First-principles data

Crystal	Symmetry	Functional	Sommerfeld constant γ from r2SCAN [mJ/(mol K²)]
cubic TlRhSm$_4$	#216	r2SCAN with the coupling to phonons	14.24
WMo5	Cmmm	r2SCAN with the coupling to phonons	10.13